With DFT-r2SCAN, we obtain for Ta3Sb5O16 [P1, No. 1] a D_calc of 7.16 g cm⁻³, a ΔE vs. competing phases of 3 meV/atom and a cohesion energy of 5.61 eV per atom.

With DFT-r2SCAN, we obtain for K2SeO3 [P-3, No. 147] a D_calc of 3.01 g cm⁻³, a ΔE vs. competing phases of -87 meV/atom and a cohesion energy of 3.73 eV per atom. As measured, K2SeO3 (phase not stated) has a density of 2.851 g/cm³.

With DFT-r2SCAN, we obtain for Li2NiSn2 [I4/mmm] a D_calc of 6.12 g cm⁻³, a ΔE vs. competing phases of 152 meV/atom, a cohesion energy of 3.05 eV per atom and a DOS at E_F of 0.31 per eV per atom.

With DFT-r2SCAN, we obtain for CaPtAs [P-6m2] a D_calc of 8.06 g cm⁻³, a ΔE vs. competing phases of 13 meV/atom, a cohesion energy of 4.68 eV per atom and a DOS at E_F of 0.41 per eV per atom.

Calculations on HoCuAl2 [Cmcm, No. 63] with DFT-PBEsol yield a D_calc of 6.72 g cm⁻³ and a DOS at E_F of 0.33 per eV per atom.

Calculations on LaPdSb2 [P4/nmm] with r2SCAN+rVV10 yield a D_calc of 7.93 g cm⁻³, a ΔE vs. competing phases of 8 meV/atom, a cohesion energy of 4.56 eV per atom and a DOS at E_F of 0.68 per eV per atom.

With r2SCAN+D4, we obtain for Nb2TeO7 [P2_1/c, No. 14] a D_calc of 5.59 g cm⁻³ and a ΔE vs. competing phases of 33 meV/atom.

Calculations on NaCu2NbS4 [P-42m, No. 111] with DFT-r2SCAN yield a D_calc of 2.96 g cm⁻³ and a cohesion energy of 4.29 eV per atom.